Simulation summary

When intermetallic W$_2$TiCuAl$_8$ (space group #149) is calculated with MACE-MPA-0 (machine-learned potential), the bulk modulus is 140 GPa. When Na$_2$TeI$_6$ (space group #162) is calculated with optB88-vdW, the lowest q = 0 optical phonon frequency ν$_{opt}$ (minus sign if imaginary) is 27.41 cm-1. In experiments on GaAs (phase not stated), the band gap is 1.42 eV (approximate, undoped). We ran HSE06 on SC16 gallium arsenide and found that its calculated band-gap energy is 0.00 eV. When intermetallic Ir$_6$Zn$_3$ZrAl$_2$ (space group #71) is calculated with PBEsol, the lowest q = 0 optical phonon frequency ν$_{opt}$ (minus sign if imaginary) is 82.84 cm-1.